First-principles data

tetragonal (P42/nmc) Hf0.5Zr0.5O2 with Ge on 6.25% of the cation sites, clamped to the polar phase's (001) plane at +1% biaxial strain, in its own lowest orientation, one quasi-random Hf15Zr15Ge2O64 cell / DFT-PBEsol (remark: the same calculation in r2SCAN+rVV10 missed its lab check; the tetragonal cell is distorted, and is tetragonal only on average) / energy relative to the polar orthorhombic Pca2_1 film 1.6 meV per formula unit
calcium-doped HfO2, monoclinic P21/c polymorph, 3.12% cation-site substitution, 1.56% of O sites vacant as compensation, in-plane cell vectors of the polar phase's (111) plane scaled by +3% biaxial strain, own orientation of lowest energy, one special quasi-random Hf31CaO63 cell / DFT (LDA) (remark: not checked against measurements) / energy relative to the polar orthorhombic Pca2_1 film -49.1 meV per formula unit
non-ferroelectric orthorhombic HfO2 with Pbcn symmetry, polar-phase (011) in-plane lattice, ε∥ = +1%, this phase in its lowest-energy epitaxial orientation / DFT-r2SCAN (remark: not checked against measurements) / energy relative to the polar orthorhombic Pca2_1 film 83.4 meV per formula unit
antipolar orthorhombic (Pbca) ZrO2 with Ge on 6.25% of the cation sites, clamped to the polar phase's (111) plane at 0% biaxial strain, in its own lowest orientation, one quasi-random Zr30Ge2O64 cell / DFT-PBEsol (remark: not checked against measurements) / energy relative to the polar orthorhombic Pca2_1 film 17.0 meV per formula unit
antipolar orthorhombic (Pbca) HfO2 doped with 6.25 cat.% Al, charge-compensated by oxygen vacancies on 1.56% of the O sites, in-plane cell vectors of the polar phase's (001) plane scaled by -1% biaxial strain, own orientation of lowest energy, one special quasi-random Hf30Al2O63 cell / r2SCAN+rVV10 (remark: not checked against measurements) / energy relative to the polar orthorhombic Pca2_1 film -9.9 meV per formula unit
Hf0.5Zr0.5O2:Si (Pca2₁, Si on 6.25% of cation sites), in-plane cell vectors of the polar phase's (111) plane scaled by -1% biaxial strain, own orientation of lowest energy, one special quasi-random Hf15Zr15Si2O64 cell / DFT-PBEsol (remark: not checked against measurements) / energy relative to the polar orthorhombic Pca2_1 film 0.0 meV per formula unit
calcium-doped Hf0.5Zr0.5O2, monoclinic P21/c polymorph, 3.12% cation-site substitution, 1.56% of O sites vacant as compensation, in-plane cell vectors of the polar phase's (111) plane scaled by +3% biaxial strain, own orientation of lowest energy, one special quasi-random Zr16Hf15CaO63 cell / DFT-r2SCAN (remark: not checked against measurements) / energy relative to the polar orthorhombic Pca2_1 film -46.1 meV per formula unit
yttrium-doped Hf0.5Zr0.5O2, monoclinic P21/c polymorph, 6.25% cation-site substitution, 1.56% of O sites vacant as compensation, in-plane cell vectors of the polar phase's (001) plane scaled by -1% biaxial strain, own orientation of lowest energy, one special quasi-random Hf15Zr15Y2O63 cell / DFT-r2SCAN (remark: not checked against measurements) / energy relative to the polar orthorhombic Pca2_1 film -31.2 meV per formula unit
Ti-substituted ZrO2 (monoclinic, P21/c) with a Ti cation fraction of 6.25%, in-plane cell vectors of the polar phase's (111) plane scaled by +3% biaxial strain, own orientation of lowest energy, one special quasi-random Zr30Ti2O64 cell / DFT (LDA) (remark: not checked against measurements; the polar phase is strongly distorted) / energy relative to the polar orthorhombic Pca2_1 film -44.1 meV per formula unit